Task: estimate the r2SCAN+rVV10 on rev-vdW-DF2 geometries result for an ordered monolayer of the thiol C8H18S (R-SH → RS* + H*, R = octyl, H* on a surface anion) on adsorbate-free monoclinic HfO₂(001) surface (2.53 molecules/nm², 2 per cell) (remark: not checked against measurements; includes a rearrangement of the surface).
Answer: monolayer formation energy per molecule from the uncoated substrate and the vapor (negative values favorable) -2.43 eV

Task: estimate the optB88-vdW on rev-vdW-DF2 geometries result for an ordered monolayer of the thiol C12H10S (R-SH → RS* + ½ H2, R = biphenyl-4-yl) on adsorbate-free Cu(100) surface (3.94 molecules/nm², 2 per cell) (remark: not checked against measurements; without the metal adatoms that real thiolates bind).
Answer: monolayer formation energy per molecule from the uncoated substrate and the vapor (negative values favorable) -2.33 eV

Q: What does BEEF-vdW on rev-vdW-DF2 geometries give for an ordered monolayer of the phosphonic acid C4H11O3P (R-PO(OH)2 → RPO3H* + ½ H2, R = butyl) on adsorbate-free Mo(110) surface (4.77 molecules/nm², 1 per cell) (remark: not checked against measurements)?
A: The monolayer formation energy per molecule from the uncoated substrate and the vapor (negative values favorable) is -2.49 eV and the WF of the uncoated surface is 4.79 eV.

Task: estimate the r2SCAN+rVV10 on rev-vdW-DF2 geometries result for an ordered monolayer of the phosphonic acid C2H7O3P (R-PO(OH)2 → RPO3H* + H*, R = ethyl, H* on a surface anion) on clean Cu₂O(111) surface (3.23 molecules/nm², 1 per cell) (remark: not checked against measurements; a non-stoichiometric surface may be more stable; includes a rearrangement of the surface).
Answer: monolayer formation energy per molecule from the uncoated substrate and the vapor (negative values favorable) -2.46 eV